1. silicon migration pathway O–Si(IV)–O at the interface between (001) silicon and SiO2 (model A, around site 23, 148° and 139° Si–O–Si angles): PET-MAD (a learned potential) formation energy referenced to the atom in crystalline Si 3.72 eV, reaction energy of the hop 0.360 eV
2. germanium migrating across the O–Si(IV)–O unit around site 105 (144° and 167° Si–O–Si bridges) in SiO2 glass with a single oxygen vacancy and an applied strain of +4.0%: PET-MAD (a learned potential) formation energy referenced to the atom in crystalline Si 5.02 eV, reaction energy of the hop -2.54 eV
3. phosphorus diffusion via the O–Si⁴⁺–O path around site 5 (∠Si–O–Si = 129° and 154°) in Si(110)/SiO2 interface model C strained by +3.0%: HSE06 (VASP, on relaxed structures, arrangements: 3) formation energy referenced to the atom in crystalline Si 2.85 eV, reaction energy of the hop -0.573 eV
4. C diffusion step along O-Si⁴⁺-O in a-SiO2 (model A, site 5, θ(Si-O-Si) = 119°, 156°): r2SCAN (CP2K, relaxed, arrangements: 3) formation energy referenced to the atom in crystalline Si 3.80 eV, reaction energy of the hop 0.524 eV